DFT results

crystal; symmetry; functional; heat of formation [eV per atom]
K2TeSe3; Cc; r²SCAN+rVV10; -0.83
Ca3Pb; Pm-3m; PBE; -0.38